First-principles data

At the DFT-LDA level, CuPS$_{4}$ in P$\bar{1}$ shows a conduction-band effective mass of 0.54 mₑ.